Calculated properties

- β-Si3N4(0001) with 6.0 OH and 6.0 NH per nm², ordered monolayer of the silanetriol C12H25F3O3Si (O-H* + R-Si(OH)3 → O-Si(OH)2R* + H2O, R = 12,12,12-trifluorododecyl): rev-vdW-DF2 (remark: this kind of calculation missed its lab check; the silanes aren't cross-linked) molecular surface concentration (2 or 4, whichever has the lower energy per molecule) 2.00 molecules/nm²
- hydroxylated α-Al2O3(0001), with 15.3 bridging OH per nm², reaction O-AlMeCl* + N2O → O-AlCl(OMe)* + N2 (oxidant's insertion; following O-H* + AlMe2Cl → O-AlMeCl* + CH4; the grafted Al is bonded to one O and two OH of the surface), 1.37 nm² cell: r²SCAN+rVV10 theoretical final-state band gap E_g of the thin slab (with surface states, without any gas-phase product) 5.17 eV
- amorphous In-Ga-Zn-O (In:Ga:Zn = 3:2:1), O atom (bonded to 4 In; 3.73 Å from the defect) at interstitial H (charge +1; as a hydroxyl; nearest metals Zn at 2.3 Å, In at 2.4 Å, In at 2.6 Å, In at 2.7 Å and In at 3.5 Å): DFT-r2SCAN (remark: such values missed their lab check; a learned potential made the glass) electric quadrupole coupling constant C_Q of the O-17 nucleus -1.58 MHz, quadrupole asymmetry parameter η 0.72
- (101) face of α-cristobalite (SiO₂) bearing 4.9 single silanols (≡Si–OH) per square nanometre, reaction O-InEt2* + H2O → O-InEt(OH)* + C2H6 (co-reactant's ligand exchange; following O-H* + InEt3 → O-InEt2* + C2H6; the grafted In is bonded to one O and one OH of the surface), in-plane supercell area of 1.63 nm²: rev-vdW-DF2//r²SCAN+rVV10 (remark: not checked against measurements; includes a rearrangement of the surface) E_ads before reaction (negative = bound) -0.67 eV
- a free-standing (211) film of 5 cation layers cut from antipolar orthorhombic (Pbca) Hf0.5Zr0.5O2, indexed on a 10.0 × 5.2 × 5.1 Å cell, Hf and Zr in alternate planes, at -3% biaxial strain, bare: r²SCAN+rVV10 (remark: not checked against measurements) average Bader charge per cation in cation layer 1 from the higher-E_vac surface 2.63 e, average Bader charge per cation in cation layer 2 from the higher-E_vac surface 2.66 e, average Bader charge per cation in cation layer 3 from the higher-E_vac surface 2.66 e, average Bader charge per cation in cation layer 4 from the higher-E_vac surface 2.66 e, average Bader charge per cation in cation layer 5 from the higher-E_vac surface 2.63 e
- zinc-blende GaP (space group F-43m), Si on Ga's site next to a vacancy of Ga, charge +1, spin 3/2, about Cs symmetry, nucleus: Ga with 4 P at 2.34 to 2.39 Å, 5.98 Å from the atom with the most spin, mean of 2 alike: r²SCAN on HSE06 geometries (remark: the ground state is unsure) site spin magnetisation (Voronoi-cell integration) 0.008 electrons
- amorphous In-Ga-Zn-O (In:Ga:Zn = 10:1:1), O atom (bonded to 2 In and 1 Ga; 2.87 Å from the defect) at interstitial H (charge -1; as H on metal; nearest metals In at 1.9 Å, In at 2.2 Å, Ga at 2.9 Å, Zn at 2.9 Å and In at 3.1 Å): DFT-r2SCAN (remark: such values missed their lab check; a learned potential made the glass; usually not the lowest form at this charge) electric quadrupole coupling constant C_Q of the O-17 nucleus 5.34 MHz, quadrupole asymmetry parameter η 0.34
- hydroxylated m-ZrO₂(1̄11) (2.3 terminal OH, 2.3 bridging OH, 2.3 H₂O per nm²), etch step *Zr + *OH + HF(g) + HF(g) → *Zr-F + HF(g) + H2O(g) (HF turning OH into H2O, with a second HF as the proton's relay), simulation cell of 1.33 nm²: r²SCAN+rVV10 equilibrium length of the product's new Zr-F bond 2.03 Å
- N replacing O near the interface of an amorphous Al₂O₃ layer on amorphous InGaZn₄O₇, 6.4 Å from interface 1 on the amorphous InGaZn₄O₇ side: TASK (remark: one site in one model; shallow levels aren't counted; a nearby site is lower; a lower state of another sort isn't counted; includes a wider rearrangement of the stack; a more oxidized form may be more stable) equilibrium charge state for E_F = E_VBM of a-InGaZn₄O₇ 5 e
- RuSi (space group Pm3̄m), Ta solute, chemical-potential range limited by precipitation of the pure elements or by vacancies forming spontaneously, without other compounds as competing phases: RPBE on r²SCAN geometries (remark: the same calculation in r2SCAN missed its lab check; may not be converged with the cell's size; this route is in doubt) equilibrium activation energy for diffusion by the Si vacancy mechanism, relative to its most stable site (Ru-rich limit) 3.75 eV, Si-rich equilibrium activation enthalpy of diffusion via V_Si, with its most stable site as the zero of energy 4.53 eV
- first transition state of Si-N bond cleavage by the F⁻ ion in SiF₃-NHSiF₃, a SiN_x cluster model, in aqueous solution, 3 further explicit waters, etchant at 1 mol/L, associative path; at this point: Si-F forms: B3LYP-D4/C-PCM Si–N distance to the leaving group 1.679 Å, magnitude of the imaginary vibrational frequency 55 1/cm, Si-F distance (forming bond) 2.894 Å, angle between the forming bond and the leaving-group bond 65 deg
- Si₀.₅Ge₀.₅(100) with OH at each dimer's Si site and H at its Ge site, arranged on alternate sides of the dimer row, band of the Si-O stretch of OH bonded to Si (mixed with the bend of OH bonded to Si; motion of the slab's own bonds; one mode per cell) at the reacting site after the step O-H* + Hf(NMe2)4 → O-Hf(NMe2)3* + HNMe2, in-plane cell area of 1.2 nm²: DFT-PBEsol (remark: one random arrangement of the alloy; the product may have lower forms) vibrational frequency in the harmonic approximation 778 1/cm
- AlN, B_Al-Sc_Al, lowest formation energy configuration for each q: DFT-HSE06 (remark: not checked against measurements) acceptor ionization energy (-/0) 5.49 eV, dε(0/-1)/dP, referenced to the VBM 13 meV/GPa, pressure coefficient of E_C − ε(0/-1) 31 meV/GPa
- gas-phase abstraction Ru(C6H6)(chd) + Br → Ru(cyclo[CH2CHCHCHCHCH])(C6H6) + HBr, chd: 1,3-cyclohexadiene: r²SCAN-D4//ωB97X-D3(BJ) (remark: the same calculation in ωB97M-V missed its lab check on activation energies; the saddle lies below the separated products) activation enthalpy ΔH‡ at 298 K for the doublet pathway from isolated reactants -62.7 kJ/mol
- reaction Ni(iPr-amd)2* + H* → Ni(iPr-amd)* + HiPr-amd* on Si-terminated NiSi2(111), HiPr-amd: N,N'-diisopropylacetamidine, iPr-amd: N,N'-diisopropylacetamidinate: optB88-vdW//rev-vdW-DF2 (remark: this method puts whole depositions too far uphill) ΔE_rxn (species adsorbed separately) -1.46 eV
- hydroxylated monoclinic HfO₂(1̄11) with 2.3 terminal and 2.3 bridging OH/nm², reaction Fe(CO)5 → Fe(CO)4* + CO (neutral ligand's displacement), A = 1.31 nm² per surface cell: transition-state theory on r²SCAN+rVV10 (remark: not checked against measurements) log10(k/s⁻¹) from the adsorbed state at 300 °C 1.3, log10(k/s⁻¹) from the adsorbed state at 400 °C 3.1
- cleavage of SiH₄* into SiH₃* + H* on a tetragonal MoSi₂(112) slab terminated by Si and pre-covered by 9.7 CO per nm², in-plane cell area 1.24 nm²: harmonic transition-state theory on RPBE//rev-vdW-DF2 (remark: the layer has a lower arrangement that the search missed; the surface itself rearranges; may include a further rebuilding of the surface) log10(s_r) at 300 °C, with s_r the reactive sticking coefficient without blocking by the layer -30.4
- bixbyite In₂O₃ (space group Ia3̄), C_O-Hᵢ, net spin moment: 0 μB for charge +3, 1 μB for charge +2, metastable defect configuration for charge +3: DFT-r2SCAN (remark: it has rearranged away from the named sites; one charge is never the lowest (negative U); from an extrapolated curve; such values missed their lab check) reorganisation energy λ for q = +2, starting at the q = +3 equilibrium geometry 1.13 eV, S (q = +2, from the q = +3 geometry) 37
- diffusion of the Si self-interstitial along the coincidence interface of tetragonal MoSi2(110) with N-terminated TiN(111), near-coincidence 4:9 cell, rotated through 0.1°, TiN layer under 0.9% and 0.6% in-plane strain: DFT-PBEsol (remark: the same calculation in r2SCAN missed its lab check; an idealized interface) point-defect segregation energy from bulk MoSi₂ (negative if exothermic) -5.35 eV
- fully passivated Si(100)-2×1 with one NH₂ on each dimer atom along one side of the row and one H on each along the other, band of the symmetric N-H stretch of NH2 bonded to Hf and Si (one mode per cell) at the reacting site after the step N-H* + Hf(NEtMe)4 → N-Hf(NEtMe)3* + HNEtMe, in-plane cell area of 1.2 nm²: rev-vdW-DF2 (remark: not checked against measurements; the product may have lower forms) infrared band strength per cell for out-of-plane polarisation 0.4 km/mol
- interstitially incorporated H in amorphous In–Ga–Sn–Zn–O (atomic ratio In:Ga:Sn:Zn = 2:1:1:2), mean over samples, Fermi level at the conduction band minimum, against ½H₂: DFT-r2SCAN (remark: a learned potential made the glass; the activation energy is too high, to judge by measurements on In-Ga-Zn oxides) formation plus migration energy for long-range diffusion, from the lowest-energy site, charge state +1 -0.06 eV
- gas-phase dissociative electron attachment e⁻ + AcOnBu → CH3CH2CH2CH2OCO⁻ + CH3, parent molecule: butyl acetate: CCSD(T)//ωB97X-D3(BJ) (remark: not checked against measurements) 0 K thermochemical threshold energy 2.57 eV
- TiAl3 (space group I4/mmm), Ti-site K: RPBE on r²SCAN geometries (remark: not checked against measurements) defect formation energy of dissolved K, chemical potentials fixed by bulk K and bulk Ti 5.20 eV
- 4-atom iron cluster on the (111) surface of rhodium, most stable isomer lying flat on the surface: DFT-PBEsol shortest Fe-Fe internuclear distance in the cluster 2.40 Å, shortest bond length to surface Rh 2.40 Å, total Bader charge of the cluster 1.23 e, net Hirshfeld spin moment of the cluster 12.4 μB, cluster–support adhesion energy, E_adh (gas-phase cluster fixed in the adsorbed geometry as reference, positive for binding) 11.46 eV